Compound  Space group  System  Theory  Remark  Absolute Seebeck coefficient S(T = 900 K) at doping level N = 1e+18 cm⁻³ [μV/K]  Absolute Seebeck coefficient S(T = 900 K) at doping level N = 1e+19 cm⁻³ [μV/K]  Absolute Seebeck coefficient S(T = 900 K) at doping level N = 1e+20 cm⁻³ [μV/K]  Absolute Seebeck coefficient S(T = 900 K) at doping level N = 1e+21 cm⁻³ [μV/K]
K3PtH5  P4/mbm  holes  HSE06+SOC  -  774  575  379  198
vanadium oxide V2O5  Cmcm, no. 63  n-type conduction  r²SCAN+SOC  -  -793  -594  -396  -198
strontium zirconium fluoride SrZr2F10  C2/c, no. 15  hole transport  HSE06+SOC  The holes are so heavy that they may hop rather than move in bands, which the calculation assumes  840  641  443  243
barium titanium oxide Ba4Ti3O10  I4/mmm, no. 139  n-type conduction  HSE06+SOC  -  -644  -446  -250  -93